- B3HfTi [Cmcm, #63]: r²SCAN rigidity modulus 230 GPa, Young's modulus 523 GPa, Poisson coefficient 0.13, calculated density 8.43 g/cm^3, bulk modulus (K) 237 GPa, universal elastic anisotropy (A_U) 0.09
- N9OP [P21/c, #14]: r2SCAN+rVV10 E_f 0.23 eV/atom
- CaO12Pu3Rb4 [Im-3m, #229]: r2SCAN+U Rb 4p electron count per atom (filled states) 5.9, rubidium 4p band centre (filled states only, valence band top at zero) -9.44 eV, Pu 6d electron count per atom (filled states) 1.6, plutonium 6d band centre (filled states only, valence band top at zero) -3.56 eV, Pu 5f electron count per atom (filled states) 4.7, plutonium 5f band centre (filled states only, valence band top at zero) -2.18 eV
- CoPt9Rh2 [P4/mmm, #123]: r²SCAN Fermi-level density of states 1.30 per eV per atom
- CrMgO8P2Sr [P-1, #2]: r2SCAN+U K_0 90 GPa
- Cu2MgSr2 [P4/mbm, #127]: r²SCAN Fermi-level density of states 0.62 per eV per atom
- ZnAl2Te4 [Fd-3m]: r2SCAN+rVV10 η_Q(Te) 0.00
- F6GePd [P-31c, #163]: r²SCAN rigidity modulus 30.2 GPa, Young's modulus 75.9 GPa, Poisson coefficient 0.26, calculated density 5.01 g/cm^3, bulk modulus (K) 51.8 GPa, universal elastic anisotropy (A_U) 1.6
- Pd2SiTb [Pnma, #62]: r²SCAN CIE 1976 lightness 78, color coordinate a* -1, CIE b* 7, metric chroma C*_ab 7
- CuMnPdPt [F-43m, #216]: r²SCAN Mn–Pt nearest-neighbor distance 2.63 angstrom, Pd–Cu nearest-neighbor distance 2.63 angstrom
- BiCu6Se6 [Pnma, #62]: r²SCAN electric field gradient V_zz at Bi -19.0 ×10²¹ V/m², η_Q(Bi) 0.08, absolute value of the nuclear quadrupole coupling constant of bismuth 194 MHz, highest NQR transition frequency for Bi 32.3 MHz
- Mn3O6Re [P1, #1]: r2SCAN+U Fermi-level density of states 0.055 per eV per atom
- Ba2Ge [Pnma, #62]: r²SCAN Ba 5p electron count per atom (filled states) 6.0, barium 5p band centre (filled states only, valence band top at zero) -14.08 eV, Ge 4s electron count per atom (filled states) 1.7, germanium 4s band centre (filled states only, valence band top at zero) -7.07 eV, Ge 4p electron count per atom (filled states) 4.3, germanium 4p band centre (filled states only, valence band top at zero) -0.90 eV
- Cu2Sc7Te2 [Imm2, #44]: r²SCAN saturation magnetization 0.093 T, degree of spin polarisation at the Fermi energy 19 %
- Ca5Ga6 [Cmmm, #65]: r²SCAN rigidity modulus 18.2 GPa, Young's modulus 46.6 GPa, Poisson coefficient 0.28, calculated density 3.69 g/cm^3, bulk modulus (K) 27.1 GPa, universal elastic anisotropy (A_U) 11
- dicobalt carbide (Co2C) [Pnnm, #58]: r²SCAN reflectivity for light of wavelength 450 nm 48 %, reflectivity for light of wavelength 550 nm 51 %, reflectivity for light of wavelength 633 nm 50 %, reflectivity for light of wavelength 650 nm 51 %